## GdIr2Ge2 (#129)
r2SCAN results
average volume per atom: 18 Å³/atom

## K3LuI6 (C2)
r²SCAN+rVV10 results
average volume per atom: 46 Å³/atom

## TiVN2 (#166)
r2SCAN results
average volume per atom: 9 Å³/atom

## CsRbSi2 (C2/c)
r2SCAN results
average volume per atom: 37 Å³/atom

## Na2YCuSe3 (#194)
HSE06 results
average volume per atom: 24 Å³/atom

## VWB (Pnma)
r2SCAN results
average volume per atom: 11 Å³/atom

## Sb2OCl8 (#2)
r²SCAN+D4 results
average volume per atom: 28 Å³/atom

## Na2Li5F7 (P-1)
r²SCAN+rVV10 results
average volume per atom: 10 Å³/atom

## PrCo5P3 (#63)
PBE results
average volume per atom: 13 Å³/atom

## Zn2MnPCl3 (#25)
r2SCAN results
average volume per atom: 23 Å³/atom

## SmAgS2 (#164)
vdW-DF-cx results
average volume per atom: 22 Å³/atom

## ZrRe4B4 (#86)
r2SCAN results
average volume per atom: 13 Å³/atom